Computed values

Formula  Symmetry  System  Functional  Remark  Result
Zr3S2Se4  -  sheet  vdW-DF-cx  -  electron affinity (EA) 5.22 eV
AgNi₃SbSn₂(010) surface  #8  slab thickness = 10.3 Å  LDA  -  vacuum work function 4.76 eV
Ni2BiSbO8  Imm2  -  rMS-RPBEl  -  DOS within ~0.4 eV of EF 0.117 states/eV per atom; near-EF spin polarization 83.71 %; largest atomic spin magnetic moment 1.003 Bohr magnetons
Al₅MnRh₆(010) surface  #65  slab thickness = 6.3 Å  LDA  -  DOS within ~0.2 eV of EF 0.649 states/eV per atom; largest atomic spin magnetic moment 3.327 Bohr magnetons
La₂ScZn  #99  neutral H interstitial (Hᵢ), 32-atom supercell, elemental reference states  SOGGA  doubtful: it includes the strain energy of another functional's geometry  ΔEf -0.92 eV
Ag₂CuMg  -  (100) slab, thickness ≈ 10 Å, indexed as {110} in the underlying tetragonal cell  HSE06  -  calculated band-gap energy 0.00 eV
Mg₂Te₇Zn₅  #44  neutral Zn vacancy defect (VZn) (site 2 of 3), 28-atom supercell, elemental reference states  PET-OMat-S+D3(BJ) (machine-learned potential)  -  ΔEf 2.13 eV
Ag₂AlBO₄(100) surface  #82  slab thickness = 12.0 Å  r²SCAN  -  ionisation energy 5.59 eV